First-principles data

Ge3PbSi2 (space group P3m1), neutral Ge interstitial (Ge(i)), 24-atom simulation cell by AM05 => DOS within ~0.4 eV of EF 0.217 states/eV per atom
NiAs-type NiSb by RPBE => DOS within ~0.4 eV of EF 0.582 states/eV per atom